{"compound": "calcium actinium silver telluride CaAcAgTe₃", "space_group": "P2₁/m", "system": "La dopant on a Ca site, defect formation energy minimized over growth conditions", "method": "r²SCAN+rVV10 with HSE06 band edges", "defect formation energy at the valence band maximum (q = +1) [eV]": -0.70, "defect formation energy at the valence band maximum (q = 0) [eV]": 0.75}
{"compound": "barium germanide BaGe₅", "space_group": "Imma", "system": "(011) facet, Ge-terminated, with Ge and Ge beneath", "method": "r2SCAN", "E_vac − EF [eV]": 4.04}
{"compound": "cuspidine (Ca₄Si₂O₇F₂)", "system": "F on the O site, 4e site (0.3, 0.54, 0.84)", "method": "HSE06", "ε(1+/1-) − Ev [eV]": 5.14, "Ec − ε(1+/1-) [eV]": 1.32}
{"compound": "niobium boride Nb₃B₄", "space_group": "Immm", "system": "dilute O dopant on a B site", "method": "r2SCAN", "ΔH_soln (at solute saturation) [eV]": 2.56, "volume change ΔV [Å³ per solute atom]": 2.7}
{"compound": "neodymium iridium silicide NdIrSi", "space_group": "P2₁3", "system": "(111) facet, Nd-terminated, with Si beneath", "method": "r2SCAN", "E_vac − EF [eV]": 4.01}
{"compound": "yttrium scandium oxide Y₃ScO₆", "space_group": "R3̄", "system": "missing Sc atom, on the 3b lattice site at 0, 0, 0.5", "method": "r²SCAN with HSE06 band edges", "ε(2-/3-) − Ev [eV]": 2.04, "Ec − ε(2-/3-) [eV]": 4.17}
{"compound": "nickel boride NiB", "space_group": "Cmcm", "system": "Te as a dilute alloying solute", "method": "r2SCAN", "remark": "it replaces B", "ΔH_soln (at solute saturation) [eV]": 7.34, "volume change ΔV [Å³ per solute atom]": 21.1}
{"compound": "ErRh3Si2", "space_group": "Imma", "system": "(011) surface, ending in Si over Si and 4 Rh", "method": "r2SCAN", "E_vac − EF [eV]": 4.89}